[r²SCAN+rVV10] C₅H₅AgO₄ [No. 4]: 46 component of the elastic stiffness tensor in Voigt notation = 1.8 GPa
[r²SCAN+rVV10] CaB5O8(OH)·H2O [P21/c]: 44 component of the elastic stiffness tensor in Voigt notation = 10.8 GPa, 55 component of the elastic stiffness tensor in Voigt notation = 69.8 GPa, 66 component of the elastic stiffness tensor in Voigt notation = 22.2 GPa, 15 component of the elastic stiffness tensor in Voigt notation = -2.5 GPa, 25 component of the elastic stiffness tensor in Voigt notation = 7.6 GPa, 35 component of the elastic stiffness tensor in Voigt notation = 3.1 GPa
[DFT-r2SCAN] Ba₃O₂S [No. 164]: 11 component of the elastic stiffness tensor in Voigt notation = 96.0 GPa, 12 component of the elastic stiffness tensor in Voigt notation = 45.7 GPa, 13 component of the elastic stiffness tensor in Voigt notation = 42.6 GPa, 33 component of the elastic stiffness tensor in Voigt notation = 97.9 GPa, 44 component of the elastic stiffness tensor in Voigt notation = 36.5 GPa, 14 component of the elastic stiffness tensor in Voigt notation = 1.4 GPa
[DFT-r2SCAN] La-Pd-Cu-Al compound La₂Pd₄CuAl₃ [No. 115]: 11 component of the elastic stiffness tensor in Voigt notation = 132 GPa, 12 component of the elastic stiffness tensor in Voigt notation = 76.5 GPa, 13 component of the elastic stiffness tensor in Voigt notation = 96.8 GPa, 33 component of the elastic stiffness tensor in Voigt notation = 129 GPa, 44 component of the elastic stiffness tensor in Voigt notation = 28.0 GPa, 66 component of the elastic stiffness tensor in Voigt notation = 10.2 GPa
[DFT-r2SCAN] uranium rhodium silicide (URhSi) [No. 62]: 11 component of the elastic stiffness tensor in Voigt notation = 230 GPa, 12 component of the elastic stiffness tensor in Voigt notation = 89.7 GPa, 13 component of the elastic stiffness tensor in Voigt notation = 113 GPa, 22 component of the elastic stiffness tensor in Voigt notation = 184 GPa, 23 component of the elastic stiffness tensor in Voigt notation = 87.7 GPa, 33 component of the elastic stiffness tensor in Voigt notation = 170 GPa
[r²SCAN+rVV10] C₁₃H₁₂N₄O [No. 4]: 46 component of the elastic stiffness tensor in Voigt notation = 1.0 GPa
[DFT-r2SCAN] tantalum niobium boride (TaNb₄B₆) [No. 65]: 11 component of the elastic stiffness tensor in Voigt notation = 570 GPa, 12 component of the elastic stiffness tensor in Voigt notation = 131 GPa, 13 component of the elastic stiffness tensor in Voigt notation = 171 GPa, 22 component of the elastic stiffness tensor in Voigt notation = 565 GPa, 23 component of the elastic stiffness tensor in Voigt notation = 160 GPa, 33 component of the elastic stiffness tensor in Voigt notation = 500 GPa
[r²SCAN+U] strontium nickel oxide (Sr₂NiO₄) [No. 227]: 11 component of the elastic stiffness tensor in Voigt notation = 182 GPa, 12 component of the elastic stiffness tensor in Voigt notation = 62.8 GPa, 44 component of the elastic stiffness tensor in Voigt notation = 25.1 GPa
[DFT-r2SCAN] Zn₃As₂O₆ [No. 55]: 11 component of the elastic stiffness tensor in Voigt notation = 52.8 GPa, 12 component of the elastic stiffness tensor in Voigt notation = 45.9 GPa, 13 component of the elastic stiffness tensor in Voigt notation = 30.1 GPa, 22 component of the elastic stiffness tensor in Voigt notation = 105 GPa, 23 component of the elastic stiffness tensor in Voigt notation = 65.5 GPa, 33 component of the elastic stiffness tensor in Voigt notation = 104 GPa
[r²SCAN+rVV10] C₂₃H₂₈NO₃P [No. 1]: 45 component of the elastic stiffness tensor in Voigt notation = 0.9 GPa, 46 component of the elastic stiffness tensor in Voigt notation = -0.1 GPa, 56 component of the elastic stiffness tensor in Voigt notation = -0.5 GPa
[r²SCAN+rVV10] CH3LaO7S [P43]: 11 component of the elastic stiffness tensor in Voigt notation = 80.4 GPa, 12 component of the elastic stiffness tensor in Voigt notation = 22.8 GPa, 13 component of the elastic stiffness tensor in Voigt notation = 31.0 GPa, 33 component of the elastic stiffness tensor in Voigt notation = 96.5 GPa, 44 component of the elastic stiffness tensor in Voigt notation = 24.1 GPa, 66 component of the elastic stiffness tensor in Voigt notation = 7.6 GPa
[r²SCAN+rVV10] C₈H₁₀N₂O₃ [No. 9]: 44 component of the elastic stiffness tensor in Voigt notation = 8.6 GPa, 55 component of the elastic stiffness tensor in Voigt notation = 8.2 GPa, 66 component of the elastic stiffness tensor in Voigt notation = 3.4 GPa, 15 component of the elastic stiffness tensor in Voigt notation = 4.0 GPa, 25 component of the elastic stiffness tensor in Voigt notation = 2.4 GPa, 35 component of the elastic stiffness tensor in Voigt notation = 2.2 GPa
[DFT-r2SCAN] Ba-Pd-Ag compound Ba₅Pd₂Ag [No. 140]: 11 component of the elastic stiffness tensor in Voigt notation = 35.7 GPa, 12 component of the elastic stiffness tensor in Voigt notation = 16.0 GPa, 13 component of the elastic stiffness tensor in Voigt notation = 14.0 GPa, 33 component of the elastic stiffness tensor in Voigt notation = 32.2 GPa, 44 component of the elastic stiffness tensor in Voigt notation = 5.9 GPa, 66 component of the elastic stiffness tensor in Voigt notation = 10.2 GPa
[DFT-r2SCAN] cubic perovskite BaPaO₃: 11 component of the elastic stiffness tensor in Voigt notation = 234 GPa, 12 component of the elastic stiffness tensor in Voigt notation = 70.3 GPa, 44 component of the elastic stiffness tensor in Voigt notation = 42.8 GPa
[DFT-r2SCAN] DyFeGe2 [P21/m]: 46 component of the elastic stiffness tensor in Voigt notation = -0.9 GPa
[DFT-r2SCAN] yttrium gold sulfide (Y₇Au₂S₂) [No. 44]: 44 component of the elastic stiffness tensor in Voigt notation = 27.6 GPa, 55 component of the elastic stiffness tensor in Voigt notation = 41.5 GPa, 66 component of the elastic stiffness tensor in Voigt notation = 47.6 GPa
[DFT-r2SCAN] Mo-Co-Ru compound MoCoRu₂ [No. 123]: 11 component of the elastic stiffness tensor in Voigt notation = 362 GPa, 12 component of the elastic stiffness tensor in Voigt notation = 203 GPa, 13 component of the elastic stiffness tensor in Voigt notation = 209 GPa, 33 component of the elastic stiffness tensor in Voigt notation = 406 GPa, 44 component of the elastic stiffness tensor in Voigt notation = 195 GPa, 66 component of the elastic stiffness tensor in Voigt notation = 213 GPa
[DFT-r2SCAN] LiPr2OsO6 [P21/c]: 46 component of the elastic stiffness tensor in Voigt notation = 5.8 GPa
[DFT-r2SCAN] SrTiSiO₅ [No. 15]: 44 component of the elastic stiffness tensor in Voigt notation = 23.7 GPa, 55 component of the elastic stiffness tensor in Voigt notation = 97.6 GPa, 66 component of the elastic stiffness tensor in Voigt notation = 69.6 GPa, 15 component of the elastic stiffness tensor in Voigt notation = 52.1 GPa, 25 component of the elastic stiffness tensor in Voigt notation = 7.8 GPa, 35 component of the elastic stiffness tensor in Voigt notation = -23.6 GPa
[r²SCAN+U+rVV10] C₁₄H₂₆Mo₂N₃NaO₁₇ [No. 1]: 45 component of the elastic stiffness tensor in Voigt notation = -0.9 GPa, 46 component of the elastic stiffness tensor in Voigt notation = 1.7 GPa, 56 component of the elastic stiffness tensor in Voigt notation = 0.1 GPa
[DFT-r2SCAN] lanthanum gallium germanide (LaGaGe) [No. 156]: 11 component of the elastic stiffness tensor in Voigt notation = 146 GPa, 12 component of the elastic stiffness tensor in Voigt notation = 36.3 GPa, 13 component of the elastic stiffness tensor in Voigt notation = 44.5 GPa, 33 component of the elastic stiffness tensor in Voigt notation = 94.6 GPa, 44 component of the elastic stiffness tensor in Voigt notation = 63.0 GPa, 14 component of the elastic stiffness tensor in Voigt notation = -19.1 GPa
[DFT-r2SCAN] yttrium gold oxide (Y₃AuO₆) [No. 2]: 11 component of the elastic stiffness tensor in Voigt notation = 240 GPa, 12 component of the elastic stiffness tensor in Voigt notation = 104 GPa, 13 component of the elastic stiffness tensor in Voigt notation = 118 GPa, 22 component of the elastic stiffness tensor in Voigt notation = 336 GPa, 23 component of the elastic stiffness tensor in Voigt notation = 96.6 GPa, 33 component of the elastic stiffness tensor in Voigt notation = 210 GPa
[DFT-r2SCAN] La-Ni-Al compound La₂Ni₇Al₃ [No. 10]: 46 component of the elastic stiffness tensor in Voigt notation = 3.9 GPa
[DFT-r2SCAN] Ba3Ir2Sn4 [C2/m]: 44 component of the elastic stiffness tensor in Voigt notation = 19.9 GPa, 55 component of the elastic stiffness tensor in Voigt notation = 12.9 GPa, 66 component of the elastic stiffness tensor in Voigt notation = 22.4 GPa, 15 component of the elastic stiffness tensor in Voigt notation = 7.0 GPa, 25 component of the elastic stiffness tensor in Voigt notation = 2.7 GPa, 35 component of the elastic stiffness tensor in Voigt notation = 0.7 GPa